DFT results

According to DD-RSH-CAM, Hᵢ in monoclinic SrSi₇N₁₀ in Pc has a trap level Et − Ev (-/+) of 3.89 eV and a trap depth Ec − Et (-/+) of 2.44 eV.

According to r2SCAN with HSE06 band edges, Baᵢ in tetragonal Ag₂BaO₂ in I4₁/amd (remark: further charges may be stable) has a trap level Et − Ev (+/2+) of 2.48 eV and a trap depth Ec − Et (+/2+) of 0.58 eV.

At the r2SCAN with HSE06 band edges level, Zn_Se in cubic Rh₂ZnSe₄ in Fd3̄m (remark: further charges may be stable) shows a trap level Et − Ev (0/+) of 1.29 eV and a trap depth Ec − Et (0/+) of 0.04 eV.

According to DD-RSH-CAM, Si_Al in tetragonal ordered Ga₀.₅Al₀.₅Sb in P4̄m2 has a trap level Et − Ev (0/+) of 1.15 eV and a trap depth Ec − Et (0/+) of 0.01 eV.

At the HSE06 level, N_O in trigonal PbAs₂O₆ in P3̄1m shows a trap level Et − Ev (0/+) of 0.12 eV, a trap depth Ec − Et (0/+) of 3.74 eV, a trap level Et − Ev (-/0) of 1.15 eV and a trap depth Ec − Et (-/0) of 2.71 eV.

According to r2SCAN with HSE06 band edges, Mgᵢ in huntite CaMg₃C₄O₁₂ (remark: further charges may be stable) has a trap level Et − Ev (+/2+) of 4.34 eV, a trap depth Ec − Et (+/2+) of 2.69 eV, a trap level Et − Ev (0/+) of 4.68 eV and a trap depth Ec − Et (0/+) of 2.36 eV.

According to HSE06, the Si_Hf–Al_Zr center in monoclinic ordered Hf₀.₅Zr₀.₅O₂ in Pc (an ordered alloy) (remark: the host may rearrange around Al_Zr–Si_Hf(+1)) has a trap level Et − Ev (0/+) of 0.95 eV and a trap depth Ec − Et (0/+) of 4.63 eV.

At the r2SCAN with HSE06 band edges level, Cl on O's site in AlWO4 in C2/m (site 4i at 0.1 0 0.8) (remark: further charges may be stable) shows a trap level Et − Ev (0/+) of 1.52 eV and a trap depth Ec − Et (0/+) of 0.82 eV.